Computed values

[DFT (r2SCAN)] Pd₇AlGe₂ (space group I4/mmm): DOS near EF (about ±0.4 eV) = 0.290 states/eV per atom
[WC] MgAuCu₂ (space group I4/mmm), Pd-for-Au substitution (PdAu), 11.1% Pd-doped: DOS near EF (about ±0.4 eV) = 0.299 states/eV per atom